Simulation summary

compound  symmetry  system  functional  remark  result
first-order saddle point on the gas-phase ligand-exchange pathway from RuH2Cl2 + SiH4 to RuH3Cl + SiH3Cl  -  step 2 of the 2-step singlet mechanism  ωB97X-D3(BJ)  -  separation of the silicon and chlorine atoms between which the reaction forms a bond 2.66 Å; Mayer bond order for the silicon–chlorine bond established in the course of the reaction 0.26
N3≡Ga• dangling bond near the SiO2/Al0.25Ga0.75N polar-face interfaces  -  0.6 Å into the Al0.25Ga0.75N from interface 1, the metal face, (0001), of Al0.25Ga0.75N against SiO2, total charge 0, reaction: among the atoms of Ga-H + HF, a step that breaks Ga-H and F-H and forms Al-F and H-H  DFT (r2SCAN)  one path at one site in one model; a more direct path may be much lower; an end point may not be fully relaxed; the path dips below its start; not checked against measurements  Ea (forward) 0.09 eV
Al-terminated Ni2Al3(10-11) with an adlayer of N atoms  -  A = 1.21 nm²  r2SCAN+rVV10//rev-vdW-DF2  not checked against measurements; the surface itself rearranges  mean energy of formation per adsorbate from N2(g) at 10.8 per nm² -1.58 eV
bare anatase TiO2(101)  -  F atom (bonded to H, and to Ti of the surface; donating an H bond to O) of intact adsorbed HF, coverage 0.86 per nm²  PBEsol ΔSCF on r2SCAN+rVV10 geometries  its lab check passed, but had no case like this  binding energy Eb of the fluorine 1s level with respect to the vacuum level of the surface without adsorbates (calibrated to one measured line) 692.36 eV
alpha-Al2O3  R-3c, no. 167  Co_i, charge +1, spin 1, about S6 symmetry, nucleus: Co with 6 O at 2.05 Å and 2 Al at 2.18 Å, part of the defect and with the most spin  DD-PBE0 on HSE06 geometries  not checked against measurements  CQ(⁵⁹Co) 14.8 MHz
GaP  -  F_P, relaxed off-site F configuration, +2 charge state  HSE06 (partly with r2SCAN force constants) + T-matrix  not checked against measurements; the defect's scattering is probably a little low; a charged defect's resonance can depend on the cell's size  ν_res, lowest resonant scattering frequency of phonons, sharp or broad, from phase shifts 2.6 THz
TiN  Fm-3m, no. 225  random distribution of W on the Ti sublattice, mean over directions with stationary atoms, defect-to-lattice-site ratio 2.9:100, or 6% of the titanium positions  r2SCAN + Kubo-Greenwood on PBEsol geometries  -  residual electrical resistivity 12.0 uOhm cm; residual electrical resistivity normalized by defect concentration 4.2 μΩ cm per % of sites
WSi2  I4/mmm  V on W's site, rich limits set by the pure elements or spontaneous vacancies, ignoring other compounds  PBEsol on r2SCAN geometries  not checked against measurements; may not be converged with the cell's size  heat of solution of bulk vanadium at the W-rich limit -0.45 eV; heat of solution of bulk vanadium at the Si-rich limit -1.79 eV
polar orthorhombic (Pca21) Hf0.5Zr0.5O2 with Zn on 3.12% of the cation sites and compensating vacancies on 1.56% of the O sites  -  (001) film at 0% biaxial strain, one quasi-random Zr16Hf15ZnO63 cell, lowest unconstrained path found for polarization reversal in 32 formula units  r2SCAN+rVV10  -  V‡ per cation site 33.53 Å3; calculated energy gap (at the transition state) 4.3 eV
amorphous gallium zinc oxide with an atomic Ga:Zn ratio of 1:2  -  O atom (bonded to 1 Ga and 2 Zn; 2.57 Å from the defect) at an O vacancy (charge +2; the missing O was bonded to 2 Ga and 2 Zn; nearest metals Zn at 2.1 Å, Ga at 2.5 Å, Ga at 2.6 Å, Ga at 2.6 Å and Zn at 2.7 Å)  DFT (r2SCAN)  such values missed their lab check; a learned potential made the glass  ¹⁷O quadrupolar coupling constant C_Q 5.13 MHz; EFG asymmetry parameter η 0.73
the reaction CH3CCH* → CH2CCH* + H* on Al/Ru-terminated RuAl(110)  -  -  rev-vdW-DF2  this method missed its lab check  reaction barrier measured from the adsorbed reactant 0.88 eV; transition-state energy relative to the gas-phase reactant -2.17 eV
amorphous InGaZnO4 surface model (OH coverage = 6.9 nm⁻²)  -  band of the umbrella of CH3 bonded to C (mixed with the wag of CH2 bonded to C and N; 2 modes per cell) at the reacting site before the step O-SiH2(NEt2)* + H2O → O-SiH2(OH)* + HNEt2 (earlier: SiH2(NEt2)2 binds at O-H and loses NEt2 as HNEt2), simulation cell of 1.2 nm²  DFT (PBEsol)  not checked against measurements; one small patch, and a learned potential made the glass; rough, from few k-points  IIR per cell (in-plane, x + y) 23 km/mol
near-interface Si vacancy with added H at HfO2 on Si(001)  -  3.1 Å deep in Si, interface 1, top HfO2/Si(001) interface  hybrid DFT (HSE06)  one site in one model; shallow levels aren't counted; the passivant doesn't stay bonded at the defect; includes a wider rearrangement of the stack; its rebonding leaves an atom further out short of a bond; the defect moves or rebonds away from this site; its depth differs with its charge  thermodynamically stable charge state with the Fermi level at the Si valence band maximum 3 e; most stable charge state for a Fermi level at the Si conduction-band edge -1 e
rock salt Al0.67Sc0.33N with P on 2.08% of the anion sites  -  stress-free, Al32Sc16PN47 SQS supercell, one configuration  HSE06 on r2SCAN+rVV10 geometries  the same calculation in r2SCAN+rVV10 missed its lab check  total energy difference with respect to the wurtzite phase 158.7 meV per formula unit
HfCpCl2 adsorbed on Hf/N-terminated HfN(100)  -  -  rev-vdW-DF2  -  Bader net charge Q_ads -0.52 e; work function change upon adsorption at one adsorbate per 1.03 nm² 0.25 eV; wavenumber of the stiffest harmonic adsorbate mode 3148 cm^-1
amorphous indium zinc oxide with an atomic In:Zn ratio of 1:1  -  O atom (bonded to 2 In and 2 Zn; 3.63 Å from the defect) at an O vacancy (charge 0; the missing O was bonded to 1 In and 3 Zn; nearest metals In at 1.5 Å, Zn at 1.9 Å, Zn at 2.2 Å, Zn at 2.9 Å and Zn at 3.3 Å)  HSE06 on r2SCAN geometries  such values missed their lab check; a learned potential made the glass  ¹⁷O quadrupolar coupling constant C_Q -1.19 MHz